DFT results

chalcopyrite-type zinc tin phosphide by r²SCAN's bands and phonons, by Fröhlich's formula -> Fröhlich α (electron or hole, whichever is larger) with r2SCAN phonons 0.2